First-principles data

crystal & case & functional & Sn-Cl distance (bond that the reaction breaks) [Å] & Sn-Cl Mayer bond order (bond that the reaction breaks) & Ga-C distance (bond that the reaction breaks) [Å] & Ga-C Mayer bond order (bond that the reaction breaks) & Sn-C distance (bond that the reaction forms) [Å] & Sn-C Mayer bond order (bond that the reaction forms) \\
\hline
intermediate species in the vapor-phase ligand exchange of SnCl₂ with Ga(CH₃)₃ producing Sn(CH₃)Cl and Ga(CH₃)₂Cl & singlet state, after bond formation but before bond cleavage & ωB97X-D3(BJ) & 2.51 & 0.64 & 2.11 & 0.63 & 2.60 & 0.46 \\